tetragonal YPt₂Ga₂ (I4/mmm, No. 139), -3% biaxial strain in the (110) plane by PBE (remark: doubtful) → energy relative to the unstrained cell 7.278 meV/atom
trigonal In₃GaSe₄ (P3m1, No. 156), -1.2% uniaxial strain along [1-100] by PBE+D3(BJ) → energy relative to the unstrained cell 0.764 meV/atom, uniaxial stress, positive in tension -0.723 GPa
trigonal Co₃PdMn₂ (P3m1, No. 156), +4.5% shear strain between [0001] and [11-20] by PET-OMat-S (machine-learned potential) → energy relative to the unstrained cell 5.504 meV/atom, shear stress 3.253 GPa
HfSiTe, two-dimensional crystal, +1% biaxial strain in its plane by SevenNet-0 (machine-learned potential) → energy relative to the unstrained cell 1.792 meV/atom, mean in-plane stress, positive in tension 1.262 N/m
B2 RbCl, +1% biaxial strain in the (111) plane by PBE → energy relative to the unstrained cell 0.316 meV/atom, mean in-plane stress, positive in tension 0.217 GPa
trigonal MoSnSi (P3₂12, No. 153), -3% biaxial strain in the (0001) plane, other dimensions held by PBEsol → energy relative to the unstrained cell 38.78 meV/atom, mean in-plane stress, positive in tension -13.93 GPa
paraelectric LiTaO₃, +4.5% biaxial strain in the (0001) plane by r2SCAN (remark: doubtful: two programs disagree under PBEsol) → energy relative to the unstrained cell 35.54 meV/atom
alpha-quartz GeO₂, +1.5% uniaxial strain along [1-100] by rigid-ion Morse (force field) → energy relative to the unstrained cell 0.512 meV/atom, uniaxial stress, positive in tension 0.677 GPa
monoclinic CaHfPd₄P₄ (C2/m, No. 12), +2% uniaxial strain along [010] by MACE-MPA-0 (machine-learned potential) → energy relative to the unstrained cell 1.990 meV/atom, uniaxial stress, positive in tension 1.948 GPa
Sn2S3Se (Imm2), -1.2% uniaxial strain along [100] by r2SCAN → energy relative to the unstrained cell 0.945 meV/atom, uniaxial stress, positive in tension -0.982 GPa
Co3Cu2 (P-3m1), +3.6% uniaxial strain along [0001] by MACE-MPA-0 (machine-learned potential) → energy relative to the unstrained cell 11.27 meV/atom, uniaxial stress, positive in tension 8.623 GPa
PtNiGa2 (P4/mmm), +1.2% biaxial strain in the (001) plane by MACE-MPA-0 (machine-learned potential) (remark: doubtful: it relaxed to a cell whose proportions differ from the given one's by over 8%) → energy relative to the unstrained cell 1.521 meV/atom, mean in-plane stress, positive in tension 1.575 GPa
tetragonal La₂Mn₃AuSi₄ (P-4m2, No. 115), +1.5% biaxial strain in the (001) plane by PET-OMat-S (machine-learned potential) → energy relative to the unstrained cell 4.024 meV/atom, mean in-plane stress, positive in tension 2.013 GPa
trigonal Bi₂Se (P-3m1, No. 164), +1% biaxial strain in the (0001) plane by GFN1-xTB (tight binding) (remark: doubtful: it relaxed to a cell whose proportions differ from the given one's by over 8%) → energy relative to the unstrained cell 0.412 meV/atom, mean in-plane stress, positive in tension 0.386 GPa
monoclinic SnPtS₄ (C2/m, No. 12), +1.5% uniaxial strain along [001] by PET-OMat-S+D3(BJ) (machine-learned potential) → energy relative to the unstrained cell 1.869 meV/atom, uniaxial stress, positive in tension 1.929 GPa
monoclinic TaW₄ (C2/m, No. 12), +1.2% biaxial strain in the (001) plane by PET-OMat-S (machine-learned potential) → energy relative to the unstrained cell 6.007 meV/atom, mean in-plane stress, positive in tension 4.886 GPa